Calculated properties

[PET-MAD-S 1.6 (machine-learned potential)] MgGaTlSe2Te2 in C2 (remark: without LO-TO splitting): top zone-centre optical mode = 265 1/cm
[r²SCAN] CaMg2Cd2 in I4/mmm, on the lattice of CaMg2Zn2: theoretical energy band gap = 0.00 eV
[HSE06] Ti5Rh3 in P4/mmm: theoretical energy band gap = 0.00 eV
[LMBJ] MgIn2Te4 in P-42m: m_e* = 0.19 mₑ
[GGA-PBEsol] Sr3Sc2Cu2O5Se2 in I4/mmm: bulk modulus = 96 GPa
[GGA-PBEsol] orthorhombic beryllium silicon nitride, (001) biaxial strain, ε = +1.6%: theoretical energy band gap = 5.00 eV
[HSE06] AlPt in P4/mmm (remark: without LO-TO splitting): top zone-centre optical mode = 219 1/cm
[optPBE-vdW] ScNi2P2 in I4/mmm (remark: without LO-TO splitting): top zone-centre optical mode = 463 1/cm